DFT results

DFT-HSE06 gives Sr on Hf's site next to a vacancy of O in HfZrO4 (Pc) (polar orthorhombic phase, Hf and Zr in alternate (001) planes, charge -1, spin 1/2, on the O site with 2 Hf and 1 Zr at a mean 2.11 Å, about C1 symmetry, nucleus: Zr with 7 O at 2.04 to 2.27 Å, 3.53 Å from the atom with the most spin) (remark: the isotropic part lacks core polarization) a ⁹¹Zr anisotropic hyperfine coupling constant b (A∥ = a + 2b) of -0.69 MHz.
DFT-HSE06 gives Mn_{Zr} in monoclinic ZrO2 (No. 14) (charge +2, spin 1/2, about C1 symmetry, nucleus: Zr with 7 O at 2.03 to 2.33 Å, 3.94 Å from the atom with the most spin) (remark: hardly checked against measurements for such a metal; the ground state is unsure; may be spin-contaminated; the isotropic part lacks core polarization) a ⁹¹Zr anisotropic hyperfine coupling constant b (A∥ = a + 2b) of -1.07 MHz.
PBEsol on HSE06 geometries gives the C_{Si}–Zr_{Si} center in α-quartz SiO2 (charge +1, spin 1/2, about C1 symmetry, nucleus: Zr with 4 O at 1.90 to 2.07 Å, part of the defect, 2.98 Å from the atom with the most spin) (remark: the isotropic part lacks core polarization) a ⁹¹Zr anisotropic hyperfine coupling constant b (A∥ = a + 2b) of -0.06 MHz.
DFT-HSE06 gives the F_{O}–P_{Si} center in zircon-type ZrSiO4 (charge +1, spin 1/2, about Cs symmetry, nucleus: Zr with 7 O at 2.11 to 2.27 Å and 1 F at 2.23 Å, 3.53 Å from the atom with the most spin) (remark: this charge is never the stable one; the isotropic part lacks core polarization) a ⁹¹Zr anisotropic hyperfine coupling constant b (A∥ = a + 2b) of -1.94 MHz.